{"formula": "amorphous TiO2 with 4.1 OH per nm²", "case": "tris(acetylacetonato)ruthenium adsorbed, 1.46 nm² cell", "xc": "rev-vdW-DF2//r2SCAN+rVV10", "remark": "not checked against measurements; a lower, reacted state exists; one patch of a glass that a learned potential made", "molecular adsorption energy (negative if bound) [eV]": -1.23}
{"formula": "monoclinic HfO2", "sg": "P21/c", "case": "iridium on the hafnium site, total magnetization (μB): 0 for q = -1, 1 for q = -2", "xc": "HISS", "remark": "a lower electronic state was found; one charge is never the lowest (negative U); one vibration describes it poorly; from an extrapolated curve; such barriers missed their lab check, and real ones can be far lower", "classical capture barrier from the configuration-coordinate curves (electron capture at charge -1) [eV]": 0.27, "Marcus capture barrier (electron capture at charge -1) [eV]": 0.20}